First-principles data

According to r2SCAN+rVV10//rev-vdW-DF2, the reaction Ti(NH2)I* + H* → Ti(NH2)* + HI* on N/Ti-terminated TiN(100) (remark: the same calculation in rev-vdW-DF2 missed its lab check; no saddle, and the path may rise further; the top lies below the separated reactants or products) has a barrier along the proposed path, relative to the separately adsorbed reactants of 2.62 eV.
At the rev-vdW-DF2 level, HCl* + O* → OH* + Cl* on Mo(110) (remark: this method missed its lab check; no saddle, as the path falls straight to the products; the top lies below the separated reactants or products) shows a barrier along the proposed path, relative to the separately adsorbed reactants of -0.05 eV.
According to RPBE//rev-vdW-DF2, the surface reaction NH3(ads) + I(ads) → NH2(ads) + HI(ads) on Ir(111) (remark: no saddle, and the path may rise further) has a barrier along the proposed path, relative to the separately adsorbed reactants of 2.66 eV.
At the optB88-vdW//rev-vdW-DF2 level, RuCl2(CO)3* + AlCl2* → RuCl(CO)3* + AlCl3* on RuAl(100) (Al termination) (remark: the same calculation in rev-vdW-DF2 missed its lab check; no saddle, as the path falls straight to the products) shows a barrier along the proposed path, relative to the separately adsorbed reactants of 0.07 eV.
According to RPBE//rev-vdW-DF2, the reaction MoO2(NH2)Br* + H* → MoO2(NH2)* + HBr* on Mo/N-terminated β-Mo2N(001) (remark: the program warned about an electronic state; probably too high; no saddle, and the path may rise further; the top lies below the separated reactants or products) has a barrier along the proposed path, relative to the separately adsorbed reactants of 2.07 eV.
At the optB88-vdW//rev-vdW-DF2 level, the ε-TaN(10-11) surface reaction Ta(NH2)Br2(ad) + H(ad) → Ta(NH2)Br(ad) + HBr(ad) (N termination) (remark: the same calculation in rev-vdW-DF2 missed its lab check; no saddle, and the path may rise further) shows a barrier along the proposed path, relative to the separately adsorbed reactants of 3.24 eV.
According to optB88-vdW//rev-vdW-DF2, the MoI* + H* → Mo* + HI* step on the Si-terminated (110) facet of Mo3Si (remark: the same calculation in rev-vdW-DF2 missed its lab check; probably too high; no saddle, and the path may rise further) has a barrier along the proposed path, relative to the separately adsorbed reactants of 1.87 eV.
According to optB88-vdW//rev-vdW-DF2, the NH2 + O → NH + OH reaction with all species adsorbed on Ni/Si-terminated NiSi(111) (remark: the same calculation in rev-vdW-DF2 missed its lab check; no saddle was found on the path) has a barrier along the proposed path, relative to the separately adsorbed reactants of 0.65 eV.
According to r2SCAN+rVV10//rev-vdW-DF2, the surface reaction CH3C(O)O(ads) + O(ads) → CH2C(O)O(ads) + OH(ads) on Cu(111) (remark: the same calculation in rev-vdW-DF2 missed its lab check; no saddle was found on the path) has a barrier along the proposed path, relative to the separately adsorbed reactants of 1.03 eV.
At the RPBE//rev-vdW-DF2 level, the reaction ScI3* + H* → ScI2* + HI* on Al/Sc-terminated Al3Sc(111) (remark: no saddle, and the path may rise further; the top lies below the separated reactants or products) shows a barrier along the proposed path, relative to the separately adsorbed reactants of 2.18 eV.
According to RPBE//rev-vdW-DF2, the reaction TiI* + H* → Ti* + HI* on Si-terminated TiSi(210) (axes b < c < a) (remark: probably too high; no saddle, and the path may rise further) has a barrier along the proposed path, relative to the separately adsorbed reactants of 2.23 eV.
According to r2SCAN+rVV10//rev-vdW-DF2, the conversion of NH3* + F* into NH2* + HF* on the Si-terminated IrSi(011) slab (bulk cell with b < a < c) (remark: the same calculation in rev-vdW-DF2 missed its lab check; no saddle was found on the path; the top lies below the separated reactants or products) has a barrier along the proposed path, relative to the separately adsorbed reactants of 1.71 eV.
At the RPBE//rev-vdW-DF2 level, the reaction Ru(EtCp)(dmpd)* + O* → Ru(cyclo[C(CHCH3)CHCHCHCH])(dmpd)* + OH* on Ru(0001) precovered with 5.0 O per nm² (1.59 nm² cell, dmpd: 2,4-dimethylpentadienyl) (remark: no saddle, and the path may rise further) shows a barrier along the proposed path, relative to the separately adsorbed reactants of 1.72 eV.
At the RPBE//rev-vdW-DF2 level, AlCl(ad) + H(ad) → Al(ad) + HCl(ad) on Al/Co-terminated CoAl(110) (remark: no saddle was found on the path; the top lies below the separated reactants or products) shows a barrier along the proposed path, relative to the separately adsorbed reactants of 2.50 eV.
At the r2SCAN+rVV10//rev-vdW-DF2 level, the reaction H2* + Cl* → HCl* + H* on Co/Si-terminated CoSi(100) (remark: the same calculation in rev-vdW-DF2 missed its lab check; no saddle was found on the path; the slab's lower magnetic state isn't used) shows a barrier along the proposed path, relative to the separately adsorbed reactants of 1.26 eV.
At the r2SCAN+rVV10//rev-vdW-DF2 level, AlCl(ad) + H(ad) → Al(ad) + HCl(ad) on Al/Rh-terminated RhAl(110) (remark: the same calculation in rev-vdW-DF2 missed its lab check; no saddle, and the path may rise further; the top lies below the separated reactants or products) shows a barrier along the proposed path, relative to the separately adsorbed reactants of 2.49 eV.